Simulation summary

Task: estimate the r²SCAN result for substitutional ruthenium on an nickel site in a-Ni₅₅W₄₅ (average over sites) (remark: not checked against measurements; a learned potential made the glass; only 2 sites gave a value; sites were chosen for an easy hop of the host's atom).
Answer: barrier to hop into a neighbouring Ni vacancy 0.22 eV